Relaxed structures from a DFT study of C substituting for Si at the coincidence interface of C54 TiSi2(001) with Ti-terminated TiN(111)

They can include metastable forms and reference structures, such as a clean host or a free molecule. Learned potentials proposed many of the starting structures, and made any amorphous part.

A periodic cell (CN57Si83Ti118), relaxed in r2SCAN with the first 59 atoms held:
259
Lattice="11.873 4.1324 0 2.3153 12.3972 0 -0.4881 -0.3071 22.7451" pbc="T T T"
N 1.489 0.721 18.71
N 5.993 2.881 18.668
N 3.136 3.07 18.7
N 7.623 5.269 18.695
N 4.684 5.479 18.718
N 9.222 7.666 18.739
N 3.45 8.088 18.72
N 10.833 10.036 18.676
N 7.937 10.29 18.726
N 2.166 10.709 18.737
N 12.441 12.46 18.709
N 9.554 12.662 18.678
N 6.671 12.865 18.701
N 11.152 15.067 18.676
N 10.489 5.062 18.759
N 1.853 5.725 18.753
N 12.097 7.457 18.769
N 6.315 7.886 18.763
N 5.061 10.464 18.775
Ti 6.109 4.567 19.762
Ti 10.93 11.698 19.77
Ti 0.026 -0.016 19.913
Ti 4.564 2.109 19.883
Ti 1.655 2.391 19.912
Ti 8.968 4.285 19.94
Ti 7.717 6.919 19.888
Ti 4.81 7.104 19.927
Ti 12.232 9.164 19.925
Ti 9.324 9.356 19.869
Ti 3.497 9.743 19.923
Ti 8.077 11.992 19.931
Ti 5.141 12.143 19.874
Ti 12.467 14.15 19.894
Ti 9.672 14.332 19.906
Ti 3.227 4.673 19.955
Ti 10.572 6.721 20.025
Ti 1.941 7.447 19.95
Ti 6.492 9.552 20.028
Si 1.203 1.204 22.134
Si 3.486 2.709 22.093
Si 8.522 5.519 22.101
Si 6.182 6.657 22.086
Si 1.659 9.376 22.079
Si 10.833 9.557 22.088
Si 8.543 10.79 22.101
Si 3.856 11.013 22.117
Si 8.488 13.602 22.071
Si 10.798 15.091 22.109
Si 3.765 5.577 22.229
Si 1.316 6.602 22.236
Ti 6.071 3.892 22.257
Ti 1.279 3.96 22.319
Ti 10.782 3.991 22.339
Ti 3.899 8.213 22.34
Ti 8.494 8.15 22.325
Ti 6.212 12.269 22.303
Ti 10.915 12.4 22.256
Si 10.831 6.714 22.496
Si 6.184 9.599 22.482
Ti 5.419 2.251 1.523
Ti 12.553 14.653 1.527
Si 3.078 3.658 1.624
Si 7.857 3.654 1.59
Si 5.363 4.994 1.605
Ti 7.799 6.377 1.619
Si 3.033 9.106 1.635
Ti 10.18 10.515 1.594
Si 3.063 11.891 1.626
Si 7.843 11.862 1.649
Si 12.606 11.919 1.585
Si 5.348 13.261 1.595
Si 10.107 13.261 1.572
Ti 0.707 2.22 1.718
Si 10.125 5.023 1.69
Ti 3.042 6.377 1.678
Si 5.477 7.761 1.704
Si 10.166 7.766 1.722
Si 7.804 9.11 1.714
Si 12.499 9.11 1.674
Ti 5.392 10.534 1.701
Si 5.483 3.622 3.741
Ti 12.553 10.543 3.73
Si 10.223 11.928 3.737
Si 7.726 13.27 3.723
Si 12.474 13.282 3.728
Ti 10.138 14.651 3.747
Si 0.64 0.823 3.827
Ti 3.057 2.244 3.75
Si 0.711 3.645 3.801
Si 10.235 3.631 3.773
Si 3.047 4.976 3.773
Si 7.766 4.965 3.786
Ti 5.434 6.35 3.796
Ti 10.182 6.37 3.836
Si 7.84 7.746 3.814
Si 3.085 7.772 3.778
Si 5.4 9.116 3.805
Si 10.155 9.143 3.778
Ti 3.029 10.512 3.786
Ti 7.812 10.516 3.804
Si 5.441 11.931 3.796
Si 1.841 5.649 5.848
Si 11.296 11.195 5.836
Si 4.31 1.598 5.869
Si 1.839 2.87 5.9
Si 6.595 2.931 5.921
Ti 4.24 4.306 5.912
Ti 9.006 4.3 5.945
Si 4.203 7.055 5.89
Ti 6.607 8.415 5.924
Ti 1.847 8.492 5.859
Ti 11.368 8.461 5.903
Si 4.268 9.843 5.907
Si 9.056 9.807 5.925
Si 6.565 11.173 5.892
Ti 4.219 12.566 5.937
Ti 8.962 12.588 5.852
Si 11.377 13.977 5.903
Si 6.67 5.677 5.953
Si 11.42 5.709 5.977
Si 8.937 7.025 5.955
Si 13.669 15.338 5.955
Si 1.855 7.007 7.806
Ti 1.903 4.261 7.973
Ti 4.224 8.436 8.014
Si 6.665 9.848 8.005
Si 9.068 11.143 7.95
Ti 6.592 12.592 7.965
Si 9.032 13.917 7.999
Si 1.943 1.55 8.095
Si 4.219 2.93 8.075
Si 4.226 5.723 8.063
Si 9.042 5.699 8.111
Si 6.511 7.029 8.088
Si 11.295 7.196 8.064
Ti 8.927 8.415 8.091
Si 1.925 9.812 8.076
Si 4.2 11.155 8.069
Ti 11.399 12.512 8.075
Si 11.294 15.302 8.097
Ti 6.589 4.305 8.166
Ti 11.421 4.324 8.168
C 12.438 10.708 9.123
Si 7.859 11.89 9.911
Si 12.438 8.992 10.016
Ti 10.328 10.516 10.043
Ti 0.577 2.239 10.12
Ti 5.584 2.257 10.095
Ti 2.735 6.291 10.06
Ti 5.519 10.566 10.122
Ti 7.737 6.258 10.174
Si 5.534 7.946 10.209
Si 3.044 8.901 10.24
Ti 12.603 14.749 10.165
Si 2.944 3.48 10.314
Si 7.878 3.567 10.324
Si 10.114 7.904 10.328
Si 3.314 11.827 10.343
Si 5.634 13.287 10.3
Si 10.175 5.051 10.365
Si 5.058 5.192 10.362
Si 7.867 9.151 10.357
Si 10.085 13.086 10.352
Si 12.461 12.108 10.507
Ti 8.088 11.945 12.399
Ti 4.446 2.153 12.52
Ti 8.988 4.332 12.531
Ti 6.191 4.516 12.521
Ti 3.284 4.791 12.498
Ti 10.583 6.673 12.495
Ti 4.846 7.093 12.478
Ti 12.181 9.102 12.477
Ti 6.432 9.503 12.514
Ti 3.559 9.865 12.49
Ti 5.134 12.139 12.528
Ti 9.695 14.377 12.493
Ti -0.088 0.024 12.554
Ti 1.645 2.38 12.564
Ti 1.989 7.43 12.553
Ti 9.345 9.311 12.57
Ti 10.953 11.74 12.575
Ti 7.732 6.968 12.664
Ti 12.556 14.101 12.684
N 2.986 1.413 13.724
N 0.115 1.666 13.736
N 4.62 3.825 13.692
N 1.734 4.06 13.669
N 6.221 6.205 13.718
N 3.344 6.441 13.721
N 10.72 8.369 13.72
N 4.937 8.809 13.685
N 2.106 9.058 13.738
N 12.351 10.778 13.697
N 9.434 10.999 13.7
N 6.567 11.208 13.667
N 3.653 11.464 13.741
N 8.173 13.602 13.674
N 7.506 3.6 13.753
N 9.107 6.002 13.756
N 7.834 8.629 13.758
N 11.04 13.397 13.751
N 12.669 15.785 13.771
Ti 5.977 2.877 14.91
Ti 3.103 3.096 14.938
Ti 4.733 5.489 14.927
Ti 1.84 5.699 14.923
Ti 12.099 7.456 14.934
Ti 3.455 8.108 14.944
Ti 10.844 10.059 14.926
Ti 7.935 10.276 14.93
Ti 5.066 10.485 14.925
Ti 9.556 12.664 14.916
Ti 6.674 12.872 14.908
Ti 1.491 0.707 14.951
Ti 10.479 5.062 14.964
Ti 7.599 5.273 14.958
Ti 9.226 7.68 14.976
Ti 6.327 7.885 14.963
Ti 2.199 10.71 14.974
Ti 12.454 12.442 14.965
Ti 11.171 15.061 14.972
N -0.009 -0.008 16.241
N 4.484 2.145 16.195
N 1.606 2.38 16.225
N 8.99 4.341 16.231
N 6.095 4.546 16.204
N 3.218 4.766 16.209
N 10.61 6.724 16.237
N 7.721 6.945 16.234
N 4.832 7.157 16.223
N 1.962 7.373 16.221
N 12.219 9.116 16.216
N 9.328 9.33 16.221
N 6.444 9.546 16.229
N 3.577 9.765 16.234
N 10.938 11.719 16.207
N 8.051 11.939 16.203
N 5.186 12.152 16.214
N 12.566 14.122 16.233
N 9.668 14.326 16.204
Ti 2.985 1.428 17.487
Ti 0.115 1.661 17.528
Ti 7.488 3.608 17.466
Ti 4.591 3.825 17.467
Ti 1.724 4.046 17.515
Ti 9.104 5.998 17.521
Ti 6.206 6.221 17.486
Ti 3.34 6.425 17.503
Ti 10.726 8.386 17.509
Ti 7.817 8.603 17.526
Ti 4.953 8.83 17.532
Ti 2.059 9.043 17.504
Ti 12.336 10.779 17.478
Ti 9.438 10.983 17.462
Ti 6.561 11.205 17.509
Ti 3.685 11.436 17.499
Ti 11.06 13.393 17.474
Ti 8.184 13.603 17.471
Ti 12.685 15.791 17.521

A slab (CN57Si83Ti118, net moment 9.8 μB), relaxed in r2SCAN with the first 59 atoms held:
259
Lattice="11.873 4.1324 0 2.3153 12.3972 0 0 0 33.44" pbc="T T F"
N 5.993 2.881 12.629
N 10.833 10.036 12.637
N 9.554 12.662 12.638
N 11.152 15.067 12.637
N 1.489 0.721 12.671
N 3.136 3.07 12.661
N 10.489 5.062 12.72
N 7.623 5.269 12.656
N 4.684 5.479 12.679
N 1.853 5.725 12.714
N 12.097 7.457 12.729
N 9.222 7.666 12.7
N 6.315 7.886 12.724
N 3.45 8.088 12.681
N 7.937 10.29 12.687
N 5.061 10.464 12.736
N 2.166 10.709 12.698
N 12.441 12.46 12.67
N 6.671 12.865 12.661
Ti 6.109 4.567 13.722
Ti 10.93 11.698 13.731
Ti 4.564 2.109 13.843
Ti 7.717 6.919 13.849
Ti 9.324 9.356 13.83
Ti 5.141 12.143 13.834
Ti 1.655 2.391 13.873
Ti 8.968 4.285 13.901
Ti 3.227 4.673 13.916
Ti 4.81 7.104 13.888
Ti 1.941 7.447 13.91
Ti 12.232 9.164 13.885
Ti 3.497 9.743 13.884
Ti 8.077 11.992 13.892
Ti 2.341 12.381 13.874
Ti 12.467 14.15 13.855
Ti 9.672 14.332 13.866
Ti 10.572 6.721 13.986
Ti 6.492 9.552 13.988
Si 6.182 6.657 16.047
Si 10.833 9.557 16.049
Si 13.532 13.508 16.039
Si 8.488 13.602 16.032
Si 1.203 1.204 16.094
Si 3.486 2.709 16.054
Si 8.522 5.519 16.061
Si 8.543 10.79 16.062
Si 3.856 11.013 16.078
Si 10.798 15.091 16.07
Ti 6.071 3.892 16.218
Si 3.765 5.577 16.19
Si 1.316 6.602 16.196
Ti 10.915 12.4 16.217
Ti 1.279 3.96 16.28
Ti 10.782 3.991 16.3
Ti 3.899 8.213 16.301
Ti 8.494 8.15 16.286
Ti 6.212 12.269 16.264
Si 6.184 9.599 16.443
Si 10.831 6.714 16.457
Ti 4.488 2.155 6.504
Ti 1.608 2.373 6.51
Ti 8.991 4.333 6.507
Ti 6.106 4.551 6.503
Ti 3.222 4.767 6.507
Ti 10.603 6.722 6.513
Ti 7.722 6.941 6.51
Ti 4.84 7.161 6.512
Ti 1.958 7.377 6.51
Ti 12.215 9.114 6.511
Ti 9.335 9.328 6.511
Ti 6.455 9.548 6.514
Ti 3.575 9.77 6.515
Ti 10.95 11.723 6.502
Ti 8.069 11.939 6.505
Ti 5.189 12.158 6.512
Ti 2.312 12.38 6.511
Ti 12.569 14.12 6.505
Ti 9.687 14.336 6.499
N 2.988 1.429 7.669
N 7.487 3.607 7.662
N 4.602 3.824 7.662
N 1.723 4.041 7.671
N 11.983 5.781 7.675
N 9.105 5.998 7.674
N 6.219 6.217 7.67
N 3.337 6.436 7.67
N 10.717 8.386 7.674
N 7.835 8.604 7.674
N 4.955 8.823 7.676
N 2.077 9.044 7.672
N 12.332 10.782 7.669
N 9.449 10.995 7.667
N 6.569 11.213 7.671
N 3.691 11.435 7.677
N 11.066 13.393 7.661
N 8.183 13.608 7.662
N 12.685 15.787 7.67
Ti 1.488 0.704 8.904
Ti 5.984 2.88 8.884
Ti 3.102 3.097 8.897
Ti 10.485 5.057 8.91
Ti 7.602 5.276 8.893
Ti 4.717 5.49 8.892
Ti 1.841 5.707 8.904
Ti 12.099 7.447 8.909
Ti 9.216 7.665 8.908
Ti 6.334 7.882 8.91
Ti 3.455 8.1 8.91
Ti 10.832 10.054 8.895
Ti 7.947 10.27 8.903
Ti 5.069 10.488 8.909
Ti 2.19 10.711 8.903
Ti 12.447 12.45 8.89
Ti 9.565 12.664 8.885
Ti 6.682 12.879 8.895
Ti 11.183 15.062 8.893
N 4.486 2.151 10.164
N 1.604 2.374 10.187
N 8.989 4.336 10.173
N 6.1 4.553 10.16
N 3.214 4.766 10.177
N 10.604 6.72 10.19
N 7.723 6.94 10.186
N 4.831 7.161 10.185
N 1.955 7.378 10.178
N 12.216 9.111 10.184
N 9.331 9.321 10.183
N 6.448 9.542 10.194
N 3.571 9.765 10.191
N 10.947 11.72 10.165
N 8.058 11.936 10.171
N 5.184 12.152 10.183
N 12.565 14.125 10.173
N 9.678 14.332 10.156
N 14.18 16.515 10.19
Ti 7.493 3.609 11.425
Ti 4.593 3.826 11.432
Ti 6.208 6.224 11.443
Ti 12.336 10.777 11.444
Ti 9.438 10.984 11.431
Ti 11.062 13.396 11.428
Ti 8.186 13.605 11.437
Ti 2.983 1.427 11.451
Ti 1.724 4.044 11.482
Ti 11.985 5.788 11.489
Ti 9.107 5.996 11.475
Ti 3.337 6.426 11.472
Ti 10.722 8.378 11.472
Ti 7.82 8.6 11.484
Ti 4.953 8.828 11.498
Ti 2.057 9.044 11.457
Ti 6.563 11.204 11.478
Ti 3.681 11.435 11.461
Ti 12.684 15.79 11.474
Ti 4.93 1.942 18.236
Ti 12.069 14.344 18.228
Si 2.59 3.35 18.343
Si 7.371 3.345 18.294
Si 4.872 4.687 18.308
Ti 7.312 6.075 18.315
Si 2.539 8.8 18.337
Ti 9.694 10.209 18.306
Si 2.58 11.588 18.331
Si 12.119 11.6 18.305
Si 4.855 12.961 18.316
Si 9.617 12.951 18.287
Si 9.636 4.721 18.38
Ti 2.556 6.071 18.387
Ti 12.088 6.052 18.432
Si 4.995 7.461 18.408
Si 9.684 7.472 18.427
Si 7.317 8.817 18.425
Si 12.006 8.809 18.396
Ti 4.904 10.232 18.415
Si 7.359 11.558 18.359
Si 4.988 3.323 20.441
Si 9.722 11.62 20.444
Si 7.241 12.96 20.437
Si 12.002 12.971 20.426
Ti 9.646 14.344 20.449
Si 12.069 15.714 20.441
Si 0.166 0.516 20.53
Ti 2.567 1.944 20.496
Si 2.533 4.68 20.502
Si 7.266 4.663 20.459
Ti 4.94 6.049 20.496
Ti 9.695 6.062 20.519
Si 7.334 7.444 20.506
Si 2.59 7.475 20.48
Si 12.098 7.477 20.519
Si 4.901 8.808 20.519
Si 9.661 8.842 20.497
Ti 2.551 10.201 20.49
Ti 7.298 10.224 20.524
Ti 12.069 10.231 20.488
Si 4.959 11.629 20.526
Si 6.109 2.635 22.613
Ti 3.771 4.008 22.604
Ti 8.52 4.016 22.575
Si 1.41 5.374 22.639
Si 6.162 5.388 22.647
Si 10.929 5.4 22.643
Si 8.469 6.738 22.604
Si 3.709 6.791 22.586
Ti 6.128 8.138 22.638
Ti 10.868 8.136 22.624
Si 3.778 9.541 22.642
Si 8.521 9.528 22.599
Si 10.825 10.887 22.58
Ti 8.475 12.276 22.575
Ti 13.226 12.275 22.58
Si 6.119 13.607 22.596
Si 10.885 13.672 22.56
Si 13.193 15.038 22.61
Si 1.367 2.623 22.67
Si 6.059 10.883 22.684
Ti 3.721 12.263 22.657
Si 1.279 1.242 24.747
Si 3.809 2.547 24.656
Si 8.465 5.393 24.727
Si 3.787 5.503 24.672
Si 1.347 6.739 24.726
Ti 8.502 8.153 24.711
Si 10.945 9.542 24.731
Si 8.474 10.889 24.71
Ti 10.883 12.275 24.718
Si 8.526 13.629 24.707
Si 13.234 13.655 24.692
Si 10.785 15.041 24.684
Ti 10.869 4.005 24.81
Si 6.138 6.719 24.751
Si 10.807 6.792 24.774
Ti 3.736 8.163 24.819
Si 6.197 9.509 24.823
Si 3.743 10.898 24.842
Ti 1.42 3.985 24.867
Ti 6.054 4.001 24.864
Ti 6.096 12.313 24.854
Si 2.535 1.721 26.706
Si 3.619 3.997 26.681
Si 9.474 4.723 26.84
Ti 2.751 6.374 26.813
Ti 9.738 10.264 26.841
Si 7.459 11.447 26.838
Si 9.615 12.945 26.801
Ti 11.992 14.352 26.761
Ti 5.082 1.891 26.865
Si 7.467 3.184 26.891
Ti 11.883 6.001 26.911
Ti 7.306 6.143 26.87
Si 9.668 7.56 26.899
Si 11.881 8.827 26.874
Ti 4.863 9.867 26.916
Si 12.192 11.561 26.853
C 3.821 8.136 26.969
Si 7.418 8.818 26.985
Si 2.267 9.096 26.967
Si 2.77 11.611 26.965
Si 5.647 4.349 27.784

A slab (N57Si84Ti118, net moment 9.8 μB), relaxed in r2SCAN with the first 59 atoms held:
259
Lattice="11.873 4.1324 0 2.3153 12.3972 0 0 0 33.44" pbc="T T F"
N 5.993 2.881 12.629
N 10.833 10.036 12.637
N 9.554 12.662 12.638
N 11.152 15.067 12.637
N 1.489 0.721 12.671
N 3.136 3.07 12.661
N 10.489 5.062 12.72
N 7.623 5.269 12.656
N 4.684 5.479 12.679
N 1.853 5.725 12.714
N 12.097 7.457 12.729
N 9.222 7.666 12.7
N 6.315 7.886 12.724
N 3.45 8.088 12.681
N 7.937 10.29 12.687
N 5.061 10.464 12.736
N 2.166 10.709 12.698
N 12.441 12.46 12.67
N 6.671 12.865 12.661
Ti 6.109 4.567 13.722
Ti 10.93 11.698 13.731
Ti 4.564 2.109 13.843
Ti 7.717 6.919 13.849
Ti 9.324 9.356 13.83
Ti 5.141 12.143 13.834
Ti 1.655 2.391 13.873
Ti 8.968 4.285 13.901
Ti 3.227 4.673 13.916
Ti 4.81 7.104 13.888
Ti 1.941 7.447 13.91
Ti 12.232 9.164 13.885
Ti 3.497 9.743 13.884
Ti 8.077 11.992 13.892
Ti 2.341 12.381 13.874
Ti 12.467 14.15 13.855
Ti 9.672 14.332 13.866
Ti 10.572 6.721 13.986
Ti 6.492 9.552 13.988
Si 6.182 6.657 16.047
Si 10.833 9.557 16.049
Si 13.532 13.508 16.039
Si 8.488 13.602 16.032
Si 1.203 1.204 16.094
Si 3.486 2.709 16.054
Si 8.522 5.519 16.061
Si 8.543 10.79 16.062
Si 3.856 11.013 16.078
Si 10.798 15.091 16.07
Ti 6.071 3.892 16.218
Si 3.765 5.577 16.19
Si 1.316 6.602 16.196
Ti 10.915 12.4 16.217
Ti 1.279 3.96 16.28
Ti 10.782 3.991 16.3
Ti 3.899 8.213 16.301
Ti 8.494 8.15 16.286
Ti 6.212 12.269 16.264
Si 6.184 9.599 16.443
Si 10.831 6.714 16.457
Ti 4.488 2.155 6.504
Ti 1.608 2.373 6.51
Ti 8.991 4.333 6.507
Ti 6.106 4.551 6.503
Ti 3.222 4.767 6.507
Ti 10.603 6.722 6.513
Ti 7.723 6.941 6.51
Ti 4.84 7.161 6.512
Ti 1.958 7.377 6.51
Ti 12.215 9.114 6.511
Ti 9.335 9.328 6.511
Ti 6.455 9.549 6.514
Ti 3.575 9.77 6.515
Ti 10.95 11.723 6.502
Ti 8.069 11.939 6.505
Ti 5.189 12.158 6.512
Ti 2.312 12.38 6.511
Ti 12.569 14.12 6.505
Ti 9.687 14.336 6.499
N 2.988 1.429 7.669
N 7.487 3.607 7.662
N 4.602 3.824 7.663
N 1.723 4.041 7.671
N 11.983 5.781 7.675
N 9.105 5.998 7.674
N 6.219 6.217 7.67
N 3.337 6.436 7.67
N 10.717 8.386 7.674
N 7.835 8.604 7.674
N 4.955 8.823 7.676
N 2.077 9.044 7.672
N 12.332 10.782 7.669
N 9.449 10.995 7.667
N 6.569 11.213 7.671
N 3.691 11.435 7.677
N 11.066 13.393 7.661
N 8.183 13.608 7.662
N 12.685 15.787 7.67
Ti 1.488 0.704 8.904
Ti 5.984 2.88 8.884
Ti 3.102 3.097 8.897
Ti 10.485 5.057 8.91
Ti 7.602 5.276 8.893
Ti 4.717 5.49 8.892
Ti 1.841 5.707 8.904
Ti 12.099 7.447 8.909
Ti 9.216 7.665 8.908
Ti 6.334 7.882 8.91
Ti 3.455 8.1 8.91
Ti 10.832 10.054 8.895
Ti 7.947 10.27 8.903
Ti 5.069 10.488 8.909
Ti 2.19 10.711 8.903
Ti 12.447 12.45 8.89
Ti 9.565 12.665 8.885
Ti 6.682 12.879 8.895
Ti 11.183 15.062 8.893
N 4.486 2.15 10.164
N 1.604 2.374 10.187
N 8.989 4.336 10.173
N 6.1 4.553 10.16
N 3.214 4.766 10.177
N 10.604 6.72 10.19
N 7.723 6.94 10.186
N 4.831 7.161 10.185
N 1.955 7.378 10.178
N 12.216 9.111 10.184
N 9.331 9.321 10.183
N 6.448 9.542 10.194
N 3.571 9.765 10.191
N 10.947 11.72 10.165
N 8.058 11.936 10.171
N 5.184 12.152 10.183
N 12.565 14.125 10.173
N 9.678 14.332 10.156
N 14.18 16.515 10.19
Ti 7.493 3.609 11.426
Ti 4.593 3.826 11.432
Ti 6.208 6.224 11.443
Ti 12.336 10.777 11.444
Ti 9.438 10.984 11.431
Ti 11.062 13.397 11.429
Ti 8.186 13.605 11.437
Ti 2.983 1.427 11.451
Ti 1.724 4.044 11.482
Ti 11.985 5.787 11.489
Ti 9.107 5.996 11.475
Ti 3.337 6.426 11.472
Ti 10.722 8.378 11.472
Ti 7.82 8.6 11.484
Ti 4.952 8.828 11.498
Ti 2.057 9.044 11.457
Ti 6.563 11.204 11.478
Ti 3.681 11.436 11.461
Ti 12.684 15.79 11.473
Ti 4.934 1.942 18.238
Ti 12.071 14.345 18.23
Si 2.591 3.35 18.341
Si 7.372 3.347 18.296
Si 4.871 4.684 18.313
Ti 7.311 6.075 18.326
Si 2.539 8.792 18.333
Ti 9.691 10.207 18.308
Si 2.579 11.59 18.32
Si 12.115 11.599 18.304
Si 4.857 12.965 18.308
Si 9.621 12.95 18.289
Si 9.639 4.726 18.384
Ti 2.555 6.069 18.386
Ti 12.091 6.055 18.423
Si 4.991 7.456 18.412
Si 9.685 7.472 18.43
Si 7.311 8.811 18.429
Si 12.005 8.809 18.392
Ti 4.902 10.227 18.411
Si 7.358 11.559 18.363
Si 4.999 3.323 20.45
Si 9.722 11.619 20.446
Si 7.245 12.963 20.444
Si 12.006 12.968 20.418
Ti 9.643 14.346 20.45
Si 12.057 15.721 20.446
Si 0.165 0.519 20.507
Ti 2.571 1.944 20.489
Si 2.534 4.676 20.499
Si 7.258 4.663 20.49
Ti 4.945 6.043 20.504
Ti 9.682 6.071 20.53
Si 7.337 7.445 20.53
Si 2.595 7.471 20.479
Si 12.096 7.474 20.512
Si 4.912 8.806 20.518
Si 9.653 8.842 20.505
Ti 2.552 10.205 20.467
Ti 7.307 10.22 20.53
Ti 12.071 10.224 20.482
Si 4.962 11.632 20.503
Si 10.881 13.674 22.542
Si 6.115 2.641 22.646
Ti 3.767 4.007 22.605
Ti 8.532 4.019 22.607
Si 1.404 5.374 22.642
Si 10.934 5.401 22.609
Si 3.706 6.757 22.58
Ti 10.87 8.13 22.618
Si 8.513 9.501 22.636
Si 3.762 9.556 22.604
Si 6.07 10.925 22.646
Si 10.825 10.865 22.561
Ti 3.725 12.284 22.619
Ti 8.486 12.281 22.583
Ti 13.225 12.273 22.573
Si 6.137 13.642 22.598
Si 13.193 15.017 22.584
Si 1.377 2.63 22.663
Si 6.177 5.391 22.688
Si 8.451 6.739 22.656
Ti 6.106 8.125 22.658
Si 1.316 1.226 24.727
Si 3.881 2.602 24.673
Ti 10.879 3.994 24.731
Si 3.784 5.492 24.719
Si 10.874 6.748 24.736
Si 1.315 6.766 24.718
Ti 3.727 8.153 24.703
Si 10.914 9.52 24.73
Si 6.12 9.571 24.748
Si 8.456 10.889 24.726
Ti 10.873 12.266 24.651
Si 8.591 13.62 24.747
Si 13.293 13.649 24.7
Si 10.859 14.991 24.705
Si 8.511 5.366 24.795
Ti 8.48 8.136 24.819
Si 3.709 10.918 24.777
Ti 6.108 12.335 24.841
Ti 1.446 3.992 24.862
Ti 6.094 4.018 24.934
Si 6.031 6.766 24.88
Si 2.612 1.909 26.637
Si 3.796 4.148 26.741
Ti 9.635 10.11 26.841
Ti 12.119 14.228 26.828
Ti 5.159 1.905 26.892
Si 7.599 3.086 26.912
Si 9.638 4.621 26.877
Ti 11.991 5.958 26.889
Ti 7.388 6.183 26.931
Ti 2.486 6.315 26.877
Si 9.88 7.39 26.861
Si 7.077 8.888 26.872
Si 11.939 8.883 26.852
Si 2.693 9 26.857
Ti 4.96 10.356 26.867
Si 7.467 11.539 26.852
Si 11.913 11.537 26.858
Si 2.596 11.582 26.883
Si 9.771 12.806 26.892
Si 4.809 7.683 27.05
Si 5.881 4.308 27.843
